First-principles data

Calculations on rhombohedral CdHgSSe (R3m, no. 160) (-3% biaxial strain parallel to (0001), zero out-of-plane strain) with PBEsol (remark: without LO-TO splitting) yield a highest zone-center phonon frequency of 283 cm-1.
Calculations on orthorhombic ordered Si0.125Ge0.875 (Pmm2, no. 25) with LDA (remark: without LO-TO splitting) yield a highest zone-center phonon frequency of 397 cm-1.